We ran DFT-r2SCAN on N on C's site in C (Fd-3m) (charge 0, C3v symmetry) and found that its ⟨d(N–C)⟩ over 3 C neighbors of the defect N is 1.473 angstrom and its net μ_spin is 1 μ_B.